When a (11-20)-oriented HgGeS surface in P3m1 (7.1 Å thick film) is calculated with DFT (LDA), the electron affinity is 4.4 eV.
We ran HSE03 on the (010) surface of CuCd2GaS4 in Cm (3.9 Å film) and found that its electron affinity is 3.4 eV.
We ran DFT (r2SCAN) on the (010) surface of MgSnZn2O4 in Cm (8.4 Å film) and found that its electron affinity is 2.9 eV.
When a (100)-oriented MgZn₂Se₃ surface in I-4m2 (6.1 Å thick film) is calculated with DFT (r2SCAN), the electron affinity is 3.4 eV.
When a (110)-oriented CaYIr surface in F-43m (7.1 Å thick film) is calculated with DFT-PBEsol, the electron affinity is 3.1 eV.
When a free-standing 2D crystal of WMoSe₂Te₂ in Cm (2 monolayers) is calculated with rVV10 (remark: doubtful), the electron affinity is 4.0 eV.
We ran r2SCAN+D3(BJ) on a free-standing 2D crystal of Mo₂SSe₂Te in Cm (2 monolayers) (remark: doubtful) and found that its electron affinity is 4.3 eV.
When a (11-20)-oriented Cs₂PbF₆ surface in P-3m1 (12.8 Å thick film) is calculated with r2SCAN+SOC, the electron affinity is 4.3 eV.
When a (101)-oriented Tl₂SeCl₂Br₄ surface in I4/m (5.8 Å thick film) is calculated with DFT-PBEsol, the electron affinity is 4.6 eV.
We ran AM05 on a (11-20)-oriented In₃Al₂P₃Sb₂ surface in R3m (8.4 Å thick film) and found that its electron affinity is 3.7 eV.
When the (11-20) surface of La2ZnPtO6 in R-3 (5.7 Å film) is calculated with DFT (r2SCAN), the electron affinity is 4.9 eV.
We ran hybrid DFT (HSE06) on a (11-20)-oriented MgCd₂SSe₂ surface in P3m1 (3.9 Å thick film) and found that its electron affinity is 3.5 eV.
When a (11-20)-oriented Na₄AgI₅ surface in R-3m (6.7 Å thick film) is calculated with HSE12, the electron affinity is 2.3 eV.
When a (11-20)-oriented InGa₄P₅ surface in R3m (3.9 Å thick film) is calculated with DFT (LDA), the electron affinity is 3.8 eV.
We ran HSE12s on a (010)-oriented NiPS surface in P2₁/c (5.5 Å thick film) (remark: doubtful) and found that its electron affinity is 5.3 eV.
We ran DFT (LDA) on a (110)-oriented RbTlS surface in C2/m (12.6 Å thick film) and found that its electron affinity is 2.3 eV.